With transition-state theory on r2SCAN+rVV10, we obtain for an isolated Cr adatom on W(110) (remark: this method missed its lab check on barriers; functionals disagree on its spin) a hopping rate per path in the easiest direction at 25 °C of 540000 s⁻¹, a hopping rate per path in the easiest direction at 100 °C of 1.2e+07 s⁻¹, a hopping rate per path in the easiest direction at 250 °C of 4.1e+08 s⁻¹ and a hopping rate per path in the easiest direction at 400 °C of 2.9e+09 s⁻¹. Calculations on an isolated Si adatom on Mo(100) with transition-state theory on RPBE with PBEsol's prefactor (remark: the same calculation in r2SCAN+rVV10 missed its lab check on barriers) yield a hopping rate per path in the easiest direction at 25 °C of 1.5e-13 s⁻¹, a hopping rate per path in the easiest direction at 100 °C of 2.2e-08 s⁻¹, a hopping rate per path in the easiest direction at 250 °C of 0.017 s⁻¹ and a hopping rate per path in the easiest direction at 400 °C of 32 s⁻¹. With transition-state theory on RPBE with PBEsol's prefactor, we obtain for Ni/Ti(0001) (single adatom, 3% biaxial tensile strain) (remark: not checked against measurements; the adatom is metastable, as it's lower once it enters or rearranges the surface) a hopping rate per path in the easiest direction at 25 °C of 1.4e+10 s⁻¹, a hopping rate per path in the easiest direction at 100 °C of 4.2e+10 s⁻¹ and a hopping rate per path in the easiest direction at 250 °C of 1.5e+11 s⁻¹. Calculations on a single Bi adatom on Zn(0001) with transition-state theory on RPBE with r2SCAN+rVV10's prefactor (remark: the same calculation in r2SCAN+rVV10 missed its lab check on barriers) yield a hopping rate per path in the easiest direction at 25 °C of 2.3e+10 s⁻¹ and a hopping rate per path in the easiest direction at 100 °C of 5.3e+10 s⁻¹. Calculations on a single C adatom on Pd(100) with transition-state theory on RPBE with PBEsol's prefactor (remark: the same calculation in r2SCAN+rVV10 missed its lab check on barriers; the saddle lies beneath the surface; the program warned about an electronic state; the slab's magnetism may be an artefact) yield a hopping rate per path in the easiest direction at 25 °C of 3.6e-05 s⁻¹, a hopping rate per path in the easiest direction at 100 °C of 0.11 s⁻¹, a hopping rate per path in the easiest direction at 250 °C of 1100 s⁻¹ and a hopping rate per path in the easiest direction at 400 °C of 170000 s⁻¹. Calculations on an isolated Co adatom on Al(110) with transition-state theory on RPBE with r2SCAN+rVV10's prefactor (remark: the same calculation in r2SCAN+rVV10 missed its lab check on barriers; the adatom is metastable, as it's lower once it enters or rearranges the surface) yield a hopping rate per path in the easiest direction at 25 °C of 13 s⁻¹, a hopping rate per path in the easiest direction at 100 °C of 3000 s⁻¹, a hopping rate per path in the easiest direction at 250 °C of 1.4e+06 s⁻¹ and a hopping rate per path in the easiest direction at 400 °C of 4.2e+07 s⁻¹. Calculations on an isolated Al atom on a WS2 monolayer under 1.5% in-plane biaxial tensile strain with transition-state theory on r2SCAN+rVV10 (remark: this method missed its lab check on barriers; may depend on the cell and k-mesh) yield a hopping rate per path in the easiest direction at 25 °C of 3.4e+08 s⁻¹, a hopping rate per path in the easiest direction at 100 °C of 2.5e+09 s⁻¹, a hopping rate per path in the easiest direction at 250 °C of 2.4e+10 s⁻¹ and a hopping rate per path in the easiest direction at 400 °C of 8.4e+10 s⁻¹. Calculations on an isolated Na adatom on Rh(110) with transition-state theory on RPBE with PBEsol's prefactor (remark: the same calculation in r2SCAN+rVV10 missed its lab check on barriers; only a scale, as the barrier is under 3 kT) yield a hopping rate per path in the easiest direction at 250 °C of 2e+11 s⁻¹ and a hopping rate per path in the easiest direction at 400 °C of 3.2e+11 s⁻¹.